Simulation summary

According to HSE06 ΔSCF on r2SCAN geometries, a Zn atom (neighbours O at 1.89, 1.91 and 2.20 Å; H at 1.65 Å; nearest metal Ga at 2.96 Å; 1.65 Å from the defect) at an O vacancy holding one H (charge +1; as H on metal; the missing O was bonded to 1 In, 1 Ga and 2 Zn; nearest metals Zn at 1.7 Å, Zn at 1.9 Å, Ga at 2.2 Å, In at 2.5 Å and Zn at 3.1 Å) in amorphous InGaZnO$_{4}$ with a low mass density of 4.75 g cm⁻³ (remark: not checked against measurements; a learned potential made the glass; without the cell's charged background, about 0.2 eV higher per unit of positive charge) has a ΔE$_{B}$(Zn 2p) with respect to the pristine-film Zn average of 0.41 eV.
According to DFT-r2SCAN, cubic Ir (No. 225) (under a constant hydrostatic pressure of 8 GPa, in tension along [100], other stresses relaxed, stress and strain counted from the hydrostatic state) (remark: past the first instability in r2SCAN) has a [010] lateral strain at a longitudinal tensile strain of 12.5% of -2.9 %, a [010] lateral strain at a longitudinal tensile strain of 15% of -3.4 %, a [010] lateral strain at a longitudinal tensile strain of 17.5% of -3.9 %, a [010] lateral strain at a longitudinal tensile strain of 20% of -4.4 %, a [010] lateral strain at a longitudinal tensile strain of 22.5% of -4.9 % and a [010] lateral strain at a longitudinal tensile strain of 25% of -5.3 %.
According to DFT-r2SCAN, hexagonal HfOsSi (No. 189) (remark: not checked against measurements; the lattice has imaginary phonons at 295 K in one or more functionals) has a S$_{F}$, summed over both spins of 20.8 Å⁻², an average carrier speed at the Fermi level of 5.68 ×10⁵ m/s and a density of states at the Fermi level of 0.400 states/(eV atom).
According to rev-vdW-DF2 on r2SCAN+rVV10 geometries, single Ru atom on freestanding GaS monolayer with one S vacancy in the top S layer (remark: the same calculation in r2SCAN+rVV10 missed its lab check; the highest hop lies on one face, not in the crossing) has a ΔE$_{TS}$ for atom permeation, referenced to the gas-phase atom of -1.99 eV and an energy of the penetration transition state referenced to the adatom on the pristine sheet of -0.02 eV.
At the DFT-r2SCAN level, the recoil ejection of CH3 from the surface of α-cristobalite SiO2(101) with 4.9 Si-CH3 per nm² (kick along the outward normal to the group CH3 as a whole, which has 1 C-Si bond to the surface and whose C lies 0.70 Å below the highest atom, 1.63 nm² cell at 0 K) (remark: on a coarse k-mesh that may miss the band edges) shows a calculated pre-kick E$_{gap}$ of the slab of 6.76 eV.
At the HSE06 on r2SCAN geometries level, the stacking fault (4,2) on (0001) in SiC (P63mc) (4H polytype, Zhdanov numbers counted towards the Si face, repeated every 45 Å) shows a calculated BGN of 0.436 eV, a valence band maximum relative to that of the perfect crystal of 0.011 eV, a conduction band offset relative to the perfect crystal (positive upward) of -0.425 eV and a calculated band gap of the unfaulted crystal of 3.139 eV.
At the ωB97X-D3(BJ) level, gaseous Zr(SH)3⁺ (singlet, cation of: tris(sulfanyl)zirconium) shows a central atom–ligand distance d(Zr–S) of 2.346 Å and an angle subtended at Zr by two S atoms of 113 °.
At the optB88-vdW//rev-vdW-DF2 level, atomic bromine overlayer on the molybdenum (111) surface (1.2 nm² cell) shows an E$_{f}$ per adsorbate at 10.0 nm⁻² (average, referenced to Br$_{2}$(g)) of -2.17 eV.
According to DD-r2SCAN, Ir$_{Hf}$ in m-HfO$_{2}$ (net spin 3 μB at charge +2 and 2 μB at charge +1, in a metastable form at charge +1) (remark: the spin is unsure; such values missed their lab check) has a structural relaxation energy of the q = +2 state from the atomic positions of the q = +1 state of 0.82 eV, a Huang-Rhys parameter for charge state +2, from the relaxed geometry of charge state +1 of 18, an effective phonon energy at charge +2, +2/+1 configuration coordinate of 36 meV, a structural relaxation energy of the q = +1 state from the atomic positions of the q = +2 state of 0.89 eV, a Huang-Rhys parameter for charge state +1, from the relaxed geometry of charge state +2 of 20 and an effective phonon energy at charge +1, +2/+1 configuration coordinate of 35 meV.
According to scalar-relativistic r2SCAN, a single gas-phase pair of neutral Li and Au atoms (lowest electronic state found) has a splitting between the two lowest-energy electron configurations found (R = 0.125 Å) of 0.49 eV, a splitting between the two lowest-energy electron configurations found (R = 0.15 Å) of 0.51 eV, a splitting between the two lowest-energy electron configurations found (R = 0.2 Å) of 0.41 eV, a splitting between the two lowest-energy electron configurations found (R = 0.25 Å) of 0.34 eV, a splitting between the two lowest-energy electron configurations found (R = 0.3 Å) of 0.13 eV and a splitting between the two lowest-energy electron configurations found (R = 0.35 Å) of 0.16 eV.
According to rev-vdW-DF2//r2SCAN+rVV10, the reaction HfCp(OMe)3 → C8H13HfO3* + H* (by C-H scission; HfCp(OMe)3 = (cyclopentadienyl)trimethoxohafnium) at a full inhibitor layer of aniline (bound by aniline → C6H6N* + ½ H2; 2.0 per nm²) on clean W(110) (1.48 nm² cell) (remark: not checked against measurements) has a TS energy relative to separated reactants of -0.27 eV, a ΔE‡ (from the adsorbed state) of 0.64 eV, a transition-state energy difference between the inhibited and uninhibited surfaces (inhibited − uninhibited, each at its best site) of 2.40 eV and a ΔE$_{rxn}$ (separated reactants → adsorbed products) of -1.05 eV.
At the rev-vdW-DF2 level, CCHCHCO on Ru(10-11) (remark: this method missed its lab check) shows a formation energy relative to CH$_{4}$(g), H$_{2}$O(g) and H$_{2}$(g) of 3.12 eV.
According to DFT-r2SCAN, an O atom (bonded to 1 In and 3 Zn; 2.98 Å from the defect) at an O vacancy (charge 0; the missing O was bonded to 1 In and 3 Zn; nearest metals Zn at 1.7 Å, Zn at 1.9 Å, In at 2.2 Å, Zn at 2.4 Å and Zn at 3.1 Å) in amorphous indium-zinc oxide (1:3 In:Zn) (remark: such values missed their lab check; a learned potential made the glass; it may ionize in a larger cell; the sign means little, as η is near 1) has a C_Q (e²qQ/h) of ¹⁷O of -1.55 MHz and a quadrupolar asymmetry parameter η$_{Q}$ of 1.
At the r2SCAN+rVV10 level, a capacitor at V = 0 (film: wurtzite GaN (0001), both electrodes: NbN (111) with Nb termination) (8 cation planes thick, rock-salt NbN strained to fit the film, single domain, at the interface that the polarization points away from) (remark: not checked against measurements; an interface reacted) shows a density of atomic contacts across the interface between film-side N and electrode-side Nb of 11.4 per nm², a min. contact length (film N to electrode Nb) of 2.13 Å, an average N(film)–Nb(electrode) contact distance of 2.13 Å, a density of atomic contacts across the interface between film-side Ga and electrode-side Nb of 34.2 per nm², a min. contact length (film Ga to electrode Nb) of 3.31 Å and an average Ga(film)–Nb(electrode) contact distance of 3.31 Å.
At the rev-vdW-DF2 level, an ordered monolayer of the phosphonic acid C12H11O3P (R-PO(OH)2 → RPO3H* + H*, R = biphenyl-4-yl, H* on a surface anion) on bare (0001) surface of α-Al$_{2}$O$_{3}$ (3.41 molecules per nm², 2 per cell) (remark: protons moved, so the layer isn't quite the equation's product; includes a rearrangement of the surface) shows an average number of bonds between adsorbate and surface, N$_{b}$ of 2.5 per molecule and a mean O_ads–Al_surf bond length of 1.90 Å.
At the DFT-r2SCAN level, C$_{i}$ in wurtzite AlN (in the lowest form on its migration path) (remark: a rival form or path lies close; not checked against measurements) shows a relaxation volume of the defect with charge +2, electron chemical potential at the VBM of 12.8 Å3 and a relaxation volume in charge state +2 with the Fermi level at the conduction band minimum of 26.3 Å3.
At the r2SCAN+rVV10 + transition-state theory with a kT/h prefactor level, a Si dangling bond (backed by three Si, a centre of the Pb family) near the interface of SiO2 on Si(110) (0.7 Å into the Si from interface 2, total charge 0, reaction: Si• + H2O → Si-OH + H) (remark: one path at one site in one model; the bonds that change differ from those named; the released atom ends up bonded, not free; the products have a lower arrangement; not checked against measurements) shows a log10(k$_{rev}$/s⁻¹) with zero-point energy correction at 125 °C of 6.6 and a log10(k$_{rev}$/s⁻¹) with zero-point energy correction at 400 °C of 9.4.
At the r2SCAN with a full core hole level, an O atom (neighbours Ga at 1.85 Å (which has 4 O), Ga at 1.87 Å (4 O), Zn at 2.02 Å (4 O)) in amorphous In-Ga-Zn oxide (In:Ga:Zn = 1:3:2) (defect-free, quenched sample 1, rearranged to a lower form, 1 eV broadening, energy scale calibrated to ZnO's measured peak) (remark: not checked against measurements; a learned potential made the glass) shows an O K-edge XAS peak cross-section (1st of 2 peaks) of 1.50 Mb and an O K-edge XAS peak cross-section (peak 2 of 2) of 0.41 Mb.
At the TASK on r2SCAN geometries level, SiGe (F-43m) with In on 0.926% of the Si sites (2.2×10²⁰ cm⁻³) (ordered alloy, periodic array of neutral dopants, at the undoped r2SCAN lattice, no spin-orbit coupling) (remark: the same calculation in HSE06 missed its lab check) shows a m*$_{h}$,opt of 0.277 m0 and a Drude plasma frequency of 1.04 eV.
At the DFT-HSE06 level, Ga-vacancy-assisted migration of Ga-site B in zinc-blende GaAs (No. 216) (path: the lowest for long-range travel, charge -3) shows an activation energy for migration of 3.07 eV.
According to PBE0-D3(BJ)//ωB97X-D3(BJ), the reaction Mo(CO)5(PH3)(g) + e⁻ → Mo(CO)4(PH3)⁻(g) + CO(g) (remark: not checked against measurements) has a thermochemical threshold E$_{th}$(0 K) of 0.18 eV.
According to DFT-HSE06, substitutional N on the O site in amorphous In-Zn-O (In:Zn = 1:2) (at an O site originally bonded to In at 2.11 Å, In at 2.13 Å, In at 2.26 Å, In at 2.32 Å) (remark: a learned potential made the glass; not checked against measurements, and a related check on crystals missed; a single hole may be bound too weakly; one site in one model; includes a lasting rearrangement of the glass) has a (0/+) charge transition level below the CBM of -0.03 eV and a (0/+) charge transition level above the VBM of 2.08 eV.
According to r2SCAN+rVV10, the added Cu atom (originally bonded to 3 Cu) carrying 1 hfac and 1 PMe3 on Cu(111) + adatom (1.37 nm² cell) (remark: a state may be metastable) has an atomic charge of Cu from Bader analysis of 0.45 e, a Σq_Bader over the ligands of -0.62 e, an outward shift of the Cu atom of 0.13 Å, a shortest surface bond of the Cu atom of 2.42 Å and a number of surface atoms still bonded to the Cu atom of 3.
According to DFT-HSE06, the (Co$_{i}$–B$_{Si}$) defect complex in diamond cubic Si (charge 0, spin 1, about C3v symmetry, nucleus: Co with 1 B at 2.17 Å and 9 Si at 2.44 to 2.79 Å, part of the defect and with the most spin) (remark: not checked against measurements) has a quadrupolar coupling constant C$_{Q}$ of ⁵⁹Co of -9.63 MHz and an electric field gradient asymmetry parameter of 0.00.
According to ωB97M-V/SMD//B3LYP-D4, the Si–Ge bond oxidation reaction between SiH$_{2}$(GeH$_{3}$)-GeH$_{3}$ (cluster representation of SiGe) and the aqueous H$_{2}$O$_{2}$/HCl system (3 further explicit waters, etchant at 1 mol/L, its parts already together, one-step oxidation) (remark: this method missed its lab check) has an electronic energy of the reactant complex relative to the isolated reactants of -21.7 kJ/mol, an electronic energy of the transition state relative to the separated reactants (Si-O forms, Ge-O forms, Si-Ge breaks, O-O breaks and H transfer) of 95.5 kJ/mol and a ΔE$_{el}$(separated reactants → product complex) of -453.5 kJ/mol.
According to HISS + one-dimensional multiphonon theory with HSE06 coupling, Nb$_{Si}$ in beta-Si$_{3}$N$_{4}$ (No. 176) (net spin 1 μB at charge 0 and 2 μB at charge -1) (remark: from an extrapolated curve; other routes probably dominate; such values missed their lab check badly, and real capture can be far faster) has a direct multiphonon-emission cross section for conduction-band electron capture at 300 K, q = 0 of 3.9e-23 cm².
At the DFT-r2SCAN level, an O atom (neighbours Ga at 1.89 Å (which has 4 O), Ga at 1.94 Å (4 O), Zn at 2.05 Å (5 O), Ga at 2.26 Å (5 O); 3.7 Å from the defect) at an O vacancy holding one H (charge +1; as H on metal; the missing O was bonded to 2 Ga and 2 Zn; nearest metals Zn at 1.6 Å, Zn at 1.9 Å, Ga at 3.1 Å, Zn at 3.1 Å and Ga at 3.2 Å) in amorphous gallium-zinc oxide (1:1 Ga:Zn) (remark: not checked against measurements; a learned potential made the glass; includes a lasting rearrangement of the glass; without the cell's charged background, about 0.2 eV higher per unit of positive charge; with the core hole its sign may differ) shows an O 1s BE shift (initial state only) vs. mean O BE of the defect-free film of 0.47 eV and an initial-state O 1s core-level binding energy shift relative to the same atom in the defect-free structure of 0.39 eV.
At the r2SCAN-D4/SMD//B3LYP-D4 level, the aqueous cleavage of the Ti-N bond of Ti(NH2)3-NHTi(NH2)3 (a cluster model of a nitrogen-rich nitride of Ti) by acid hydrolysis with H3O⁺ (3 further explicit waters, etchant at 1 mol/L, hydrolysis) (remark: this method missed its lab check; the change with temperature is unreliable; the metal has fewer neighbors than in many solids, so may react far more easily than its film; the metal may hold too few waters; ωB97M-V's barriers on metals are below measured ones; forms with a further bridge, which can be much lower, were left out) shows a log₁₀(k$_{TST}$/s⁻¹) per bond (80 °C, [etchant] = 1 M) of 5.8 and a log₁₀(k$_{TST}$/s⁻¹) per bond (160 °C, [etchant] = 1 M) of 7.2.
At the DFT-r2SCAN level, Al on Zr's site next to a vacancy of O in HfZrO4 (Pc) (polar orthorhombic phase, Hf and Zr in alternate (001) planes, charge -1, on the O site with 2 Hf at 2.12 to 2.24 Å and 2 Zr at 2.15 to 2.26 Å) (remark: such values missed their lab check, which had only other elements) shows a Hf 4f XPS binding energy shift from the pristine host (initial-state approximation, one atom 2.7 Å away from the defect center) of -0.65 eV, a Zr 3d XPS binding energy shift from the pristine host (initial-state approximation, one atom 2.7 Å away from the defect center) of -0.98 eV, a Hf 4f XPS binding energy shift from the pristine host (initial-state approximation, one atom 3.0 Å away from the defect center) of -0.41 eV and a Hf 4f XPS binding energy shift from the pristine host (initial-state approximation, one atom 4.3 Å away from the defect center) of -0.15 eV.
According to r2SCAN+rVV10, polar orthorhombic (Pca21) ZrO$_{2}$ with Sc on 6.25% of the cation sites and compensating vacancies on 1.56% of the O sites (clamped to the polar phase's (001) plane at 0% biaxial strain, in its own lowest orientation, one quasi-random Zr30Sc2O63 cell) has an effective coordination number around Sc of 6.2, a mean bond distance of Sc to its bonded neighbours of 2.139 Å, an effective coordination number around Zr of 6.7, a mean bond distance of Zr to its bonded neighbours of 2.143 Å, an effective coordination number around O of 3.4 and a mean bond distance of O to its bonded neighbours of 2.142 Å.
At the rev-vdW-DF2 level, one Si adatom on pristine θ-TaN(0001) with Ta termination shows a closest Ta separation at the energetically most favourable adsorption site of 2.58 Å, an adsorption height at the most stable site, measured from the clean surface's topmost atom of 1.94 Å, a net Bader charge at the lowest-energy adsorption site of -0.62 e and an absolute Hirshfeld spin moment of the adatom at its most stable site of 0.00 μB.
According to DD-PBE0, a water interstitial (H2O or 2 OH) in amorphous In-Ga-Zn oxide of atomic ratio In:Ga:Zn = 1:1:4 (at a site beside a void where it rests at charge 0 as two hydroxyls, with O bonded to Zn at 1.97 Å, Zn at 1.98 Å, Zn at 2.00 Å, and O bonded to Zn at 1.88 Å, Zn at 2.10 Å, Ga at 2.14 Å) (remark: a learned potential made the glass; not checked against measurements, and a related check on crystals missed; one site in one model; includes a lasting rearrangement of the glass) has an E(2 OH) − E(intact molecule) of -0.31 eV.